Computed values

| crystal | space group | theory | result |
|---|---|---|---|
| hexagonal TaNbTe4 | P-6m2, no. 187 | r²SCAN+rVV10 | interband ε2 (0.5 eV) 3.1; interband ε2 (0.75 eV) 9.2; interband ε2 (1 eV) 5.5; interband ε2 (1.25 eV) 5.4; interband ε2 (1.5 eV) 6.0; interband ε2 (2 eV) 6.5 |
| La2Bi2TeSe | P4mm | r²SCAN+rVV10 | interband ε2 (3 eV) 11; interband ε2 (5 eV) 9.4 |
| Ag6AuSn | P-6m2 | r²SCAN | interband ε2 (3 eV) 4.8; interband ε2 (5 eV) 4.0 |
| tetragonal MgRh2Si | P4/mmm, no. 123 | r²SCAN | interband ε2 (0.5 eV) 19; interband ε2 (0.75 eV) 17; interband ε2 (1 eV) 19; interband ε2 (1.25 eV) 25; interband ε2 (1.5 eV) 21; interband ε2 (2 eV) 16 |
| cubic Ir3Ge7 | Im-3m, no. 229 | r²SCAN | interband ε2 (0.5 eV) 1.6; interband ε2 (0.75 eV) 13; interband ε2 (1 eV) 12; interband ε2 (1.25 eV) 15; interband ε2 (1.5 eV) 20; interband ε2 (2 eV) 18 |
| rhombohedral BaY2Pt9 | R-3m, no. 166 | r²SCAN | interband ε2 (0.5 eV) 61; interband ε2 (0.75 eV) 50; interband ε2 (1 eV) 37; interband ε2 (1.25 eV) 37; interband ε2 (1.5 eV) 34; interband ε2 (2 eV) 25 |
| rhombohedral La2RuAl3 | R-3m, no. 166 | r²SCAN | interband ε2 (0.5 eV) 49; interband ε2 (0.75 eV) 50; interband ε2 (1 eV) 55; interband ε2 (1.25 eV) 37; interband ε2 (1.5 eV) 31; interband ε2 (2 eV) 24 |
| Y2Co3Si | R-3m | r²SCAN | interband ε2 (3 eV) 13; interband ε2 (5 eV) 7.4 |